compound & system & theory & remark & quadrupole coupling C_Q of ¹⁷O [MHz] \\
\hline
In-Ga-Zn oxide (amorphous, 1:3:2 metal atomic ratio) & O atom (bonded to 2 Ga and 1 Zn at 1.80 to 2.18 Å), undefected host, quenched structure no. 4 & LAK on r²SCAN geometries & such values missed their lab check; a learned potential made the glass & 3.26 \\
amorphous InGaZnO4 cooled from the melt at 3 K/ps & O atom (bonded to 2 In, 1 Ga and 1 Zn; 3.21 Å from the defect) at an O vacancy (charge +2; the missing O was bonded to 2 In, 1 Ga and 1 Zn; nearest metals Zn at 2.0 Å, In at 2.4 Å, Ga at 2.6 Å, In at 2.8 Å and Zn at 3.2 Å) & LAK on r²SCAN geometries & such values missed their lab check; a learned potential made the glass & -3.92 \\